Calculated properties

a-InGaZnO₄ with interstitial H, +1 charge state, OH with O bonded to Ga×2 (1.89/1.89 Å), d(H···O) = 1.7 Å to the next O
functional: r2SCAN
remark: a learned potential made the glass; this method's wavenumbers just missed their lab check
calculated harmonic O-H stretch frequency: 2938 cm^-1
O-H bond length: 1.005 Å
QTAIM charge of H: 0.65 e